Crystal & Space group & Theory & Remark & Energy of formation [eV/atom] & experimental value \\
\hline
intermetallic La$_2$Rh$_3$Au & R$\bar{3}$m & hybrid DFT (HSE06) & - & -0.8 & - \\
intermetallic BaPt$_3$ & R$\bar{3}$m & hybrid DFT (HSE06) & - & -0.7 & - \\
SrPd2Ga & R-3m & hybrid DFT (HSE06) & - & -0.8 & - \\
scandium silver sulfide ScAgS$_2$ & P3m1 & DFT (PBEsol) & - & -1.3 & - \\
Cu$_2$GaBSe$_4$ & I$\bar{4}$ & SCAN & doubtful: it includes the strain energy of another functional's geometry & -0.3 & - \\
In2BAl2N5 & R3m & MACE-MPA-0 (machine-learned potential) & - & -0.5 & - \\
yttrium platinum aluminum silicide Y$_3$PtAl$_3$Si$_2$ & P$\bar{6}$2m & hybrid DFT (HSE06) & - & -1.0 & - \\
KCdSbBr$_3$Cl$_3$ & P1 & SCAN+rVV10 & doubtful: it includes the strain energy of another functional's geometry & -1.3 & - \\
Ga$_2$Al$_2$TeS$_3$Se$_2$ & P1 & MACE-MPA-0 (machine-learned potential) & - & -0.7 & - \\
rhodium fluoride RhF$_3$ & R$\bar{3}$c & DFT (r2SCAN) & - & -1.8 & formation enthalpy -143.6 kcal/mol, or -1.557 eV/atom (298 K) \\
BaRu$_2$BP & I4mm & SevenNet-l3i5 (machine-learned potential) & - & -0.6 & - \\
titanium platinum tin silicide Ti$_3$Pt$_3$SnSi$_2$ & Imm2 & BEEF-vdW & - & -0.8 & - \\
silver zirconium indium carbide AgZr$_4$InC$_2$ & P$\bar{6}$m2 & PET-MAD-S 1.6 (machine-learned potential) & - & -0.7 & - \\
copper nickel antimonide CuNiSb & F$\bar{4}$3m & MS2 & - & -0.1 & - \\
Hf3Te5Se & R3 & optB88-vdW & - & -1.1 & - \\
In$_2$B$_2$AsSb$_3$ & Pmm2 & r2SCAN+D3(BJ)-ATM & - & 0.3 & - \\
bismuth silver gallium sulfide BiAg$_2$GaS$_4$ & I$\bar{4}$ & r2SCAN+D3(BJ)-ATM & - & -0.4 & - \\
strontium iron oxide Sr$_2$FeO$_3$ & Immm & DFT (PBEsol) & - & -2.3 & - \\
intermetallic VNi & P4/mmm & DFT (r2SCAN) & - & -0.2 & - \\
SrZnAsF & P4/nmm & rev-vdW-DF2 & doubtful: it includes the strain energy of another functional's geometry & -1.9 & - \\
zinc indium gallium oxide Zn$_2$In$_3$GaO$_8$ & R$\bar{3}$m & optB88-vdW & doubtful: it includes the strain energy of another functional's geometry & -1.7 & - \\
intermetallic Ca$_2$Al$_3$ & Immm & hybrid DFT (HSE06) & - & -0.2 & - \\
Ga3AlBi3As & Pm, monoclinic & DFT (PBEsol) & - & 0.0 & - \\
NaMgIrH6 & F-43m & RPA@r2SCAN & - & -0.4 & - \\